Calculated properties

Within TASK, Mg2GaSbN4 in Pc is found to have a calculated E_g^dir − E_g (TASK) of 0.00 eV.